Formula; Case; Functional; Remark; Result
α-cristobalite SiO2(101) with 4.9 single silanols per nm²; "C atom (in a molecule with no bond to the surface; bonded to 3 H and C; C-C 1.52 Å) of intact adsorbed Zr(NEtMe)4, coverage 0.61 per nm²"; r²SCAN on r²SCAN+rVV10 geometries; at best metastable, as a reacted form is lower; "Bader effective charge of carbon in the ground state 0.04 e; Bader atomic charge q(C) in the core-hole final state, hole charge counted -1.13 e; screening electrons gained by the adsorbate with the core hole (Bader count, which overstates charge transfer) 0.06"
(0001) face of ruthenium with 25% of its hcp hollows filled by oxygen in a 2×2 superstructure; "C atom (bonded to H and 2 C, and to Ru of the surface; C-C 1.44 to 1.45 Å, C-surface Ru 2.40 Å) of intact adsorbed CpH, 0.99 nm⁻² coverage"; r²SCAN on r²SCAN+rVV10 geometries; a bond of the surface opens; "Bader effective charge of carbon in the ground state -0.23 e; Bader atomic charge q(C) in the core-hole final state, hole charge counted -1.21 e; screening electrons gained by the adsorbate with the core hole (Bader count, which overstates charge transfer) 0.82"
bare (001) surface of monoclinic HfO2; "C atom (in C6H15O3Si; bonded to 3 H and C; one of 3 alike) of reacted Si(OEt)4 (split into C6H15O3Si (on Hf and O) and C2H5O (on Hf)), 0.95 nm⁻² coverage"; r²SCAN on r²SCAN+rVV10 geometries; "the surface is metastable, as it has a lower form; other products may be lower"; "Bader effective charge of carbon in the ground state 0.04 e; Bader atomic charge q(C) in the core-hole final state, hole charge counted -1.11 e; screening electrons gained by the adsorbate with the core hole (Bader count, which overstates charge transfer) 0.10; peak-to-peak variation of the initial-state carbon 1s shift among like atoms 0.40 eV"
bare AlN(10-10); "C atom (in C12H10Co2O6; bonded to O, C and 2 Co) of reacted dicobalt hexacarbonyl tert-butylacetylene (rearranged), coverage 0.59 per nm²"; r²SCAN on r²SCAN+rVV10 geometries; "other products may be lower; less sure, as electrons probably drifted into a level that the hole pulls down"; "Bader atomic charge q(C) in the core-hole final state, hole charge counted -0.44 e; screening electrons gained by the adsorbate with the core hole (Bader count, which overstates charge transfer) 0.33"